When ScC2 (P6/mmm) is calculated with DFT-PBEsol, the c13 is 162.0 GPa, the c33 is 337.6 GPa, the c44 is 157.7 GPa, the Poisson's ratio (Voigt–Reuss–Hill average) is 0.233, the aggregate compressional wave velocity V_P is 10.21 km/s and the transverse elastic wave velocity in the polycrystal is 6.020 km/s.
When PdCuSn2 (P-3m1) is calculated with DFT-r2SCAN, the c13 is 76.29 GPa, the c33 is 164.4 GPa, the c44 is 61.58 GPa, the orientationally averaged unscreened plasma frequency is 7.404 eV, the bare in-plane plasma frequency ω_p,ab is 7.883 eV and the Drude plasma energy ħω_p along the c axis is 6.338 eV.
When NbAs (P-6m2) is calculated with DFT-PBEsol, the c13 is 144.2 GPa, the c33 is 356.5 GPa, the c44 is 183.3 GPa, the Poisson's ratio (Voigt–Reuss–Hill average) is 0.245, the aggregate compressional wave velocity V_P is 6.249 km/s and the transverse elastic wave velocity in the polycrystal is 3.630 km/s.
We ran DFT-PBEsol on MoPdSi2 (P4/mmm) and found that its c13 is 137.9 GPa, its c33 is 318.4 GPa, its c44 is 15.94 GPa, its Poisson's ratio (Voigt–Reuss–Hill average) is 0.416, its aggregate compressional wave velocity V_P is 5.606 km/s and its transverse elastic wave velocity in the polycrystal is 2.121 km/s.
When InScN2 (R3m) is calculated with DFT-PBEsol, the c13 is 90.55 GPa, the c33 is 228.2 GPa, the c44 is 35.02 GPa, the Poisson's ratio (Voigt–Reuss–Hill average) is 0.354, the aggregate compressional wave velocity V_P is 6.201 km/s and the transverse elastic wave velocity in the polycrystal is 2.946 km/s.
When NiCuAl (P3m1) is calculated with DFT-PBEsol, the c13 is 97.02 GPa, the c33 is 306.4 GPa, the c44 is 58.93 GPa, the orientationally averaged unscreened plasma frequency is 5.897 eV, the bare in-plane plasma frequency ω_p,ab is 5.350 eV and the Drude plasma energy ħω_p along the c axis is 6.862 eV.
We ran DFT-PBEsol on YAlN2 (P3m1) (-2% (0001) biaxial strain) and found that its c13 is 115.6 GPa, its c33 is 246.6 GPa, its c44 is 19.25 GPa, its strain energy is 6.426 meV/atom, its mean in-plane normal stress in the tension-positive convention is -3.745 GPa and its Poisson's ratio (Voigt–Reuss–Hill average) is 0.384.
When HfNbSi (P3m1) is calculated with DFT-PBEsol, the c13 is 111.4 GPa, the c33 is 237.2 GPa, the c44 is 66.59 GPa, the orientationally averaged unscreened plasma frequency is 4.430 eV, the bare in-plane plasma frequency ω_p,ab is 4.811 eV and the Drude plasma energy ħω_p along the c axis is 3.547 eV.
When MgCN2 (R-3m) (-1.2% biaxial strain in the (0001) plane) is calculated with DFT-PBEsol, the c13 is 64.60 GPa, the c33 is 404.8 GPa, the c44 is 0.66 GPa, the strain energy is 1.934 meV/atom, the mean in-plane normal stress in the tension-positive convention is -2.180 GPa and the Poisson's ratio (Voigt–Reuss–Hill average) is 0.399.
When TiMoN2 (P-6m2) is calculated with DFT-PBEsol, the c13 is 146.2 GPa, the c33 is 766.0 GPa, the c44 is 223.1 GPa, the orientationally averaged unscreened plasma frequency is 2.182 eV, the bare in-plane plasma frequency ω_p,ab is 2.479 eV and the mean ρ_0 × λ over crystal directions is 25.63 10⁻¹⁶ Ω m².
When NbRu2Al (P4/mmm) is calculated with DFT-PBEsol, the c13 is 166.3 GPa, the c33 is 416.1 GPa, the c44 is 123.7 GPa, the orientationally averaged unscreened plasma frequency is 3.214 eV, the bare in-plane plasma frequency ω_p,ab is 2.675 eV and the Drude plasma energy ħω_p along the c axis is 4.084 eV.